Computed values

* TiPtSe₄ (P3̄m1): OFR2 (remark: doubtful: it includes the strain energy of another functional's geometry) formation energy -0.82 eV per atom
* ScPdAuZn (F4̄3m): mBEEF formation energy -0.78 eV per atom
* CoNiVSi₃ (I2₁2₁2₁): PET-OMat-S (machine-learned potential) formation energy -0.43 eV per atom
* In₅SnBi₃Te (P1): DFT-PBEsol formation energy 0.00 eV per atom
* W₃Cr (Fm3̄m): OFR2 formation energy 0.07 eV per atom
* ordered FrMg₀.₅Zn₀.₅I₃ (P3̄m1): SCAN formation energy -1.37 eV per atom
* NbPSe (Immm): optB86b-vdW formation energy -0.76 eV per atom
* ordered CsMg₂Se₁.₅S₀.₅ (Amm2): GAM formation energy -0.59 eV per atom